Computed values

Crystal, Symmetry, Theory, Result, experimental value
CoMnPN3, Cc, r²SCAN+rVV10, calculated band gap 0.99 eV, -
RhAu2Zn2, I4/mmm, r²SCAN, magnetic moment 0.00 μB/atom, -
Rh2MnAl, Fm-3m, r²SCAN, density 8.79 g/cm³; energy above competing phases -13 meV/atom; cohesive energy 5.27 eV/atom; states at Fermi level 0.47 per eV per atom, -
BaSr2Cl6, I4/mmm, r²SCAN, shear modulus 14 GPa; Young's modulus 37 GPa, -
LiMgMn2Te4, I-4, r²SCANh, magnetic moment 1.12 μB/atom, -
KCaBi, F-43m, HSEsol, calculated band gap 1.42 eV, -
Cr2O5, I2_13, r²SCAN+U, formation energy -1.58 eV/atom, -
RhTeI, P3m1, HSE06, calculated band gap 0.60 eV, -
SiNH, P2_13, PBE, density 2.52 g/cm³; energy above competing phases 116 meV/atom; cohesive energy 4.54 eV/atom, -
CsCl-type PdAl, -, r²SCAN, formation energy -0.89 eV/atom, PdAl (phase not stated): formation enthalpy -185 kJ/mol
Tl3InCl6, P2_1/c, HSE06, calculated least direct gap 4.01 eV, -
CdMnI4, I-4, r²SCAN+rVV10, formation energy -0.72 eV/atom, -
LaEuAl2O6, Fm-3m, r²SCAN, volume 10.6 Å³/atom, -
MgScVO4, Imma, HSE06, calculated least direct gap 3.12 eV, -
ScCoGa, Pnma, r²SCAN, formation energy -0.48 eV/atom, -
Li2Cu(CN)3, Cm, r²SCAN, calculated band gap 2.02 eV, -